{"compound": "Cd3S2Se", "space_group": "P3m1", "system": "(0001)-plane biaxial strain: -1.5%", "method": "PET-OMAD-S (machine-learned potential)", "average volume per atom [Å^3/atom]": 25}
{"compound": "RhCo", "space_group": "P-6m2", "method": "r²SCAN+rVV10", "total DOS at the Fermi energy [states/eV per atom]": 0.743, "average band velocity magnitude at EF [10⁵ m/s]": 4.685, "spin polarization ratio near the Fermi energy [%]": -50.68, "maximum site-projected spin moment [Bohr magnetons]": 2.163}